Computed values

* ZnPtNb (space group P-6m2, #187): r²SCAN density of states within about 0.2 eV of the Fermi level 0.392 states/eV per atom, mean Fermi velocity 6.030 10⁵ m/s, Drude plasma energy (mean over directions) 5.337 eV, Drude plasma energy (in the basal plane) 4.061 eV, Drude plasma energy (along c) 7.245 eV, resistivity times mean free path, ρλ (mean over directions) 11.63 10⁻¹⁶ Ω m²
* CuNi2Al3 (space group P4/mmm): MS-PBEl density of states within about 0.2 eV of the Fermi level 0.314 states/eV per atom
* AlCuCo (space group P4/nmm, #129): r²SCAN density of states within about 0.2 eV of the Fermi level 0.591 states/eV per atom, spin polarisation near the Fermi level -53.73 %, largest spin moment on one atom 1.617 μB
* AuCaSi2 (space group P63/mmc, #194): SOGGA density of states within about 0.2 eV of the Fermi level 0.332 states/eV per atom